DFT results

| Formula | Theory | Remark | Result |
|---|---|---|---|
| Sn₀.₈Si₀.₁₂Zn₀.₀₈O₁.₉₂ glass | r²SCAN+rVV10 | a learned potential made the glass | vibrational specific heat (harmonic, T = 500 K) 0.476 J/(g K); vibrational specific heat (harmonic, T = 600 K) 0.494 J/(g K) |
| In₀.₁₃Ge₀.₂₅Se₀.₆₂ glass | r²SCAN+rVV10 | a learned potential made the glass | vibrational specific heat (harmonic, T = 100 K) 0.212 J/(g K); vibrational specific heat (harmonic, T = 150 K) 0.253 J/(g K); vibrational specific heat (harmonic, T = 200 K) 0.272 J/(g K); vibrational specific heat (harmonic, T = 250 K) 0.283 J/(g K); vibrational specific heat (harmonic, T = 300 K) 0.289 J/(g K); vibrational specific heat (harmonic, T = 400 K) 0.295 J/(g K) |
| Al₀.₇₆Hf₀.₂₄O₁.₆₂ glass | r²SCAN+rVV10 | a learned potential made the glass | vibrational specific heat (harmonic, T = 500 K) 0.621 J/(g K); vibrational specific heat (harmonic, T = 600 K) 0.651 J/(g K) |
| hafnium magnesium aluminum oxynitride glass (Mg/(Hf+Mg+Al) = 0.19, Al/(Hf+Mg+Al) = 0.07, N/(N+O) = 0.48) | r²SCAN+rVV10 | a learned potential made the glass | vibrational specific heat (harmonic, T = 500 K) 0.336 J/(g K); vibrational specific heat (harmonic, T = 600 K) 0.348 J/(g K) |
| amorphous Ge8S50Te42 | r²SCAN+rVV10 | a learned potential made the glass | vibrational specific heat (harmonic, T = 500 K) 0.321 J/(g K); vibrational specific heat (harmonic, T = 600 K) 0.324 J/(g K) |
| Fe₀.₈Cr₀.₀₅B₀.₁₅ glass | r2SCAN | a learned potential made the glass | vibrational specific heat (harmonic, T = 500 K) 0.486 J/(g K); vibrational specific heat (harmonic, T = 600 K) 0.494 J/(g K) |
| Si₀.₅La₀.₃₉Zr₀.₁₁O₁.₈ glass | r²SCAN+rVV10 | a learned potential made the glass | vibrational specific heat (harmonic, T = 100 K) 0.199 J/(g K); vibrational specific heat (harmonic, T = 150 K) 0.289 J/(g K); vibrational specific heat (harmonic, T = 200 K) 0.358 J/(g K); vibrational specific heat (harmonic, T = 250 K) 0.412 J/(g K); vibrational specific heat (harmonic, T = 300 K) 0.455 J/(g K); vibrational specific heat (harmonic, T = 400 K) 0.516 J/(g K) |
| amorphous Zn65Ge25Ga10 oxide | r²SCAN+rVV10 | a learned potential made the glass | vibrational specific heat (harmonic, T = 100 K) 0.231 J/(g K); vibrational specific heat (harmonic, T = 150 K) 0.328 J/(g K); vibrational specific heat (harmonic, T = 200 K) 0.401 J/(g K); vibrational specific heat (harmonic, T = 250 K) 0.456 J/(g K); vibrational specific heat (harmonic, T = 300 K) 0.497 J/(g K); vibrational specific heat (harmonic, T = 400 K) 0.550 J/(g K) |